| Compound | Space group | Functional | Remark | Energy relative to the composition-weighted average of SrCu₂O₂ and BaCu₂O₂ in their I41/amd forms [meV atom⁻¹] |
|---|---|---|---|---|
| BaSrCu₄O₄ | I4̄m2 | DFT (PBEsol) | doubtful: it includes the strain energy of another functional's geometry | 8.169 |